O3 adsorbed on Ir(111) precovered with 1.9 hfac per nm², 1.61 nm² cell, hfac: hexafluoroacetylacetonate | rev-vdW-DF2 (remark: this method missed its lab check on clean surfaces; the layer rearranges into a higher form than its reference, and a lower one may exist; an adsorbed state may be short-lived; it may split as it lands) | Ead (negative = bound): -2.51 eV
attack of aqueous F⁻, accompanied by NH4⁺, on SiGe (modeled by the GeH3-SiH3 cluster) with rupture of the Ge–Si bond, 3 extra explicit H2O, preassociated etchant at 1 mol/L, alternative to the lowest path found, direct route, no adduct | r2SCAN-D4/SMD//B3LYP-D4 (remark: this method missed its lab check; rough, as a constrained structure stands in for a saddle; ωB97M-V's barriers for Ge and SiGe are far above those from measured etch rates) | ΔG‡ at 25 °C (maximum rise in G from the reactants or any prior minimum): 166.4 kJ/mol
chlorine-terminated m-HfO2(-111) with a Cl surface density of 9.2 nm⁻², reaction Hf* + 4 Cl* + 2 Hacnac(g) → Hf vacancy + HfCl2(acnac)2(g) + 2 HCl(g) (acnac = 4-iminopent-2-en-2-olate) at a top Hf atom (originally bonded to 4 O and 3 Cl), in-plane supercell area: 1.31 nm2 | rev-vdW-DF2//r2SCAN+rVV10 (remark: r2SCAN+rVV10 missed its lab check on which materials etch; includes the strain of a crowded layer; may include a rearrangement of the surface) | overall reaction energy per atom removed: 0.25 eV
HfF4(-111) surface, reaction Hf(CH3)2* + F* + CH4(g) → Hf(CH3)3* + HF(g) at a top Hf atom (originally bonded to 6 F), in-plane supercell area: 1.78 nm2 | rev-vdW-DF2//r2SCAN+rVV10 (remark: not checked against measurements) | reaction energy for uptake of the ligand: 2.93 eV